First-principles data

crystal & system & theory & remark & core-level Xe 3d5/2 binding energy (from the vacuum level of the adsorbate-free surface, calibrated to one measured line) [eV] \\
\hline
Si(100)-(2×1) with the dangling bond of every dimer atom saturated by one H & Xe atom (no bond to the surface) of reacted XeF2 (split into Xe (with no bond to the surface) and 2 × F (on Si)), θ = 0.85 nm⁻² & HSE06 ΔSCF on r²SCAN+rVV10 geometries & its lab check passed, but had no case like this; other products may be lower & 675.13 \\